[HSE06] BiCaBaF (P4/nmm): computed band gap = 1.56 eV
[MN15-L] defect chalcopyrite In2ZnTe4: computed band gap = 1.35 eV; vs experiment: band gap = 1.4 eV (indirect, photoconductivity)
[HSE06] In4GaAs3N2 (Imm2): computed band gap = 0.00 eV
[r2SCAN+D3(BJ)-ATM] AlInCu2Se2S2 (P1): computed band gap = 0.96 eV
[HSE06] ZrIn2F6 (C2/m), uniaxial [100] strain of -1%: computed band gap = 3.46 eV
[r2SCAN+SOC] PtAg2F6 (R-3), shear strain of +1.5% between the [1-100] and [0001] directions: computed band gap = 2.65 eV
[HSE06] GaIn2NSb2 (P-4m2): computed band gap = 0.00 eV
[mBEEF] CaKI3 (Cmcm): computed band gap = 4.45 eV
[optB88-vdW] SnTiHfO6 (P312), under 3 GPa: computed band gap = 2.13 eV
[LAK] CaSr3O4 (Pm-3m), +1% [001] uniaxial strain, lateral dimensions fixed: computed band gap = 3.86 eV
[PBEsol+D3(BJ)] AlInLi2S2Se2 (C2): computed band gap = 2.46 eV
[TASK] CGeSi6 (R3m): computed band gap = 0.00 eV
[HISS] InAlCd4Sr2Si2 (C2): computed band gap = 0.00 eV
[HSEsol] Co3YB2 (P6/mmm), under 20 GPa: computed band gap = 0.00 eV; vs experiment: Co3YB2 (P6/mmm) at ambient pressure: band gap = 0 eV (a metal, no gap)
[RS-DDH+SOC] GaAlCu2S4 (I-4): computed band gap = 2.58 eV
[HSE06] BaCaCu4Si4N2 (Cmmm): computed band gap = 0.00 eV
[HSE06] Zr3SnSTe7 (P3m1), -3.6% biaxial strain in (0001), no Poisson relaxation: computed band gap = 0.00 eV
[HSE06] Rb6OTe2 (P-3m1), cell parameters taken from Cs6OTe2: computed band gap = 2.10 eV
[HSE06] PbSn7Rh4 (P-43m): computed band gap = 0.00 eV
[HSE06] NbLaCa2O6 (C2/m): computed band gap = 4.47 eV
[HSE06] CaGeTe2 (R-3m), at 4 GPa: computed band gap = 2.01 eV
[HSE06] CuCoHf2 (Fm-3m): computed band gap = 0.00 eV
[HSE06] SnPbMgS3 (P3m1): computed band gap = 0.55 eV
[r2SCAN] Mo2YLaN6 (Pm): computed band gap = 1.54 eV
[HSE06] MgCaGe (F-43m): computed band gap = 1.09 eV
[HSE06] Zn2HgSeTe2 (Imm2): computed band gap = 1.06 eV
[PBEsol] NbLaBa2O6 (C2/m): computed band gap = 3.11 eV
[r2SCAN] VCu3S2Te2 (Cmm2): computed band gap = 0.69 eV
[HSE06] InMgCsBr2Cl4 (C2): computed band gap = 4.70 eV
[HSE06] Mg4KP3 (P4/mmm): computed band gap = 1.84 eV
[evGW@r2SCAN] Mg4Hg2SeTe5 (P3m1), uniaxial [11-20] strain of +0.8%: computed band gap = 0.84 eV
[HSE06] Al2CO (P-4m2), (001)-plane biaxial strain: +1%: computed band gap = 2.11 eV